Calculated properties

crystal, case, functional, remark, result
the transition state of the gas-phase abstraction Sc(Me-amd)3 + CH3 → Sc(CH3NC(CH3)NCH2)(Me-amd)2 + CH4, "doublet path; Me-amd: N,N'-dimethylacetamidinate", ωB97X-D3(BJ), -, length of the breaking C–H bond 1.26 angstrom; Mayer bond order (MBO) of the C–H bond being broken 0.61; incipient C–H bond distance 1.48 angstrom; Mayer bond order of the developing carbon–hydrogen bond 0.42
activated complex in the gas-phase abstraction reaction of Zn(C2H5)2 with atomic oxygen that yields Zn(CH3CH)(C2H5) and OH, triplet pathway, ωB97X-D3(BJ), -, length of the breaking C–H bond 1.29 angstrom; Mayer bond order (MBO) of the C–H bond being broken 0.53; incipient O–H bond distance 1.21 angstrom; Mayer bond order of the developing oxygen–hydrogen bond 0.46
gas-phase abstraction Ni(EtCp)2 + F → Ni(cyclo[C(CHCH3)CHCHCHCH])(EtCp) + HF, -, ωB97X-D3(BJ), -, d(C-H) for the reacting bond of reactant 1 1.10 angstrom; MBO(C–H) for the reacting bond in the first reactant 0.94; Ni partial charge in the first reactant (Hirshfeld scheme) 0.22 e; partial charge on the reacting carbon atom of the first reactant (Hirshfeld) -0.07 e
the gas-phase abstraction Si(CH3)3(N(CH3)2) + CF3 → Si(CH2)(CH3)2(N(CH3)2) + CHF3, -, ωB97X-D3(BJ), -, d(C-H) for the reacting bond of reactant 1 1.10 angstrom; MBO(C–H) for the reacting bond in the first reactant 0.92; partial charge on the reacting carbon atom of the first reactant (Hirshfeld) -0.24 e
gas-phase oxidative addition Ru(CH3)Cp(CO) + CH4 → RuH(CH3)2Cp(CO), -, ωB97X-D3(BJ), "a species has a lower, rearranged form; the path may end in a higher isomer of the product", "interatomic distance of the former C–H bond in the product 3.33 angstrom; Mayer bond order (MBO) of the cleaved C–H bond in the product 0.00; r_Ru–C (new bond, product geometry) 2.14 angstrom; Ru–C Mayer bond order in the product (new bond) 0.87; r_Ru–H (new bond, product geometry) 1.57 angstrom; Ru–H Mayer bond order in the product (new bond) 0.75"
the gas-phase abstraction Ta((CH3)3CN)(N(CH3)2)3 + OH → Ta((CH3)3CN)(CH3NCH2)(N(CH3)2)2 + H2O, -, ωB97X-D3(BJ), -, d(C-H) for the reacting bond of reactant 1 1.10 angstrom; MBO(C–H) for the reacting bond in the first reactant 0.95; Ta partial charge in the first reactant (Hirshfeld scheme) 0.67 e; partial charge on the reacting carbon atom of the first reactant (Hirshfeld) -0.07 e
formation of Pt(CH2)(CH3)(CO)2 and OH from Pt(CH3)2(CO)2 and a free O atom via gas-phase abstraction, -, ωB97X-D3(BJ), -, d(C-H) for the reacting bond of reactant 1 1.10 angstrom; MBO(C–H) for the reacting bond in the first reactant 0.95; Pt partial charge in the first reactant (Hirshfeld scheme) 0.27 e; partial charge on the reacting carbon atom of the first reactant (Hirshfeld) -0.26 e
the reactant complex of the gas-phase abstraction Hf(N(CH3)2)3Cp + OH → Hf(CH3NCH2)(N(CH3)2)2Cp + H2O, doublet, ωB97X-D3(BJ), -, distance between the C and H atoms whose bond is broken in the reaction 1.10 angstrom; C-H MBO (bond broken on reaction) 0.94; d(O–H) for the bond formed by the reaction 2.30 angstrom; O–H Mayer BO (bond made in the reaction) 0.00
entrance complex for the Hf(CH3O)3(HCHO) + HCl abstraction channel of the gas-phase Cl + Hf(CH3O)4 reaction, doublet state, ωB97X-D3(BJ), -, distance between the C and H atoms whose bond is broken in the reaction 1.11 angstrom; C-H MBO (bond broken on reaction) 0.89; d(Cl–H) for the bond formed by the reaction 3.00 angstrom; Cl–H Mayer BO (bond made in the reaction) 0.00
product complex of the gas-phase abstraction Cu(P(CH3)3)(acac) + O → Cu(P(CH2)(CH3)2)(acac) + OH, triplet; acac: acetylacetonate, ωB97X-D3(BJ), -, distance between the C and H atoms whose bond is broken in the reaction 4.08 angstrom; C-H MBO (bond broken on reaction) 0.00; d(O–H) for the bond formed by the reaction 0.96 angstrom; O–H Mayer BO (bond made in the reaction) 0.96
transition state of the gas-phase abstraction Cu(iPr-amd) + O → Cu(CH3CH(CH2)NC(CH3)NCH(CH3)CH3) + OH, "triplet path; iPr-amd: N,N'-diisopropylacetamidinate", ωB97X-D3(BJ), -, length of the breaking C–H bond 1.30 angstrom; Mayer bond order (MBO) of the C–H bond being broken 0.58; incipient O–H bond distance 1.22 angstrom; Mayer bond order of the developing oxygen–hydrogen bond 0.44
transition state of the gas-phase abstraction Sc(Me-amd)3 + OH → Sc(CH3NC(CH2)NCH3)(Me-amd)2 + H2O, "doublet path; Me-amd: N,N'-dimethylacetamidinate", ωB97X-D3(BJ), -, length of the breaking C–H bond 1.23 angstrom; Mayer bond order (MBO) of the C–H bond being broken 0.66; incipient O–H bond distance 1.30 angstrom; Mayer bond order of the developing oxygen–hydrogen bond 0.38
the reactant complex of the gas-phase abstraction Ru(chd)(CO)3 + Br → Ru(cyclo[CH2CHCHCHCHCH])(CO)3 + HBr, "doublet; chd: 1,3-cyclohexadiene", ωB97X-V, -, distance between the C and H atoms whose bond is broken in the reaction 1.10 angstrom; C-H MBO (bond broken on reaction) 0.92; d(Br–H) for the bond formed by the reaction 2.97 angstrom; Br–H Mayer BO (bond made in the reaction) 0.00
the gas-phase abstraction Co(EtCp)2 + CH3 → Co(cyclo[C(CH2CH2)CHCHCHCH])(EtCp) + CH4, -, ωB97X-D3(BJ), -, d(C-H) for the reacting bond of reactant 1 1.10 angstrom; MBO(C–H) for the reacting bond in the first reactant 0.97; Co partial charge in the first reactant (Hirshfeld scheme) 0.11 e; partial charge on the reacting carbon atom of the first reactant (Hirshfeld) -0.12 e
formation of Zn(CH3CH)(C2H5) and OH from Zn(C2H5)2 and a free O atom via gas-phase abstraction, -, ωB97X-D3(BJ), -, d(C-H) for the reacting bond of reactant 1 1.11 angstrom; MBO(C–H) for the reacting bond in the first reactant 0.94; Zn partial charge in the first reactant (Hirshfeld scheme) 0.48 e; partial charge on the reacting carbon atom of the first reactant (Hirshfeld) -0.26 e
product complex of the gas-phase abstraction Ru(EtCp)2 + F → Ru(cyclo[C(CH2CH2)CHCHCHCH])(EtCp) + HF, doublet state, ωB97X-D3(BJ), -, distance between the C and H atoms whose bond is broken in the reaction 4.10 angstrom; C-H MBO (bond broken on reaction) 0.00; d(F–H) for the bond formed by the reaction 0.95 angstrom; F–H Mayer BO (bond made in the reaction) 0.89